## ordered In₀.₆Ga₀.₄As (space group I-4m2), (100) biaxial strain, ε_∥ = -1.5%, ε_⊥ = 0
GGA-PBE results
energy relative to the unstrained cell: 5.215 meV/atom
mean in-plane stress, positive in tension: -2.053 GPa

## ordered Hf₀.₂₅Ti₀.₇₅O₂ (space group P2/m), (001) plane strained biaxially by +1.2%
PET-MAD-S 1.6 (machine-learned potential) results
energy relative to the unstrained cell: 3.095 meV/atom
mean in-plane stress, positive in tension: 3.809 GPa

## NiSi₂Zr (space group Pmc2₁), (100) plane strained biaxially by +1.5%
MACE-MPA-0 (machine-learned potential) results
energy relative to the unstrained cell: 5.631 meV/atom
mean in-plane stress, positive in tension: 3.994 GPa

## AlB₅N₃P₃ (space group Cm), (001) plane strained biaxially by -0.8%
PBE+D3(BJ) results
energy relative to the unstrained cell: 1.244 meV/atom
mean in-plane stress, positive in tension: -2.007 GPa